DFT results

cubic AlF₃ (Fd3̄m, No. 227), temperature: 300, grain: 20 by r2SCAN => κph ∥ c (300 K, BTE, r2SCAN) 14.01 W/m·K; vs experimental value: AlF3 (phase not stated): thermal conductivity = 0.31 W/(m K) (cross-plane, 0.194-0.544 um film on sapphire)
Cs8Ta6O19 (I4/m), temperature: 300 by r2SCAN => κph ∥ c (300 K, BTE, r2SCAN) 0.54 W/m·K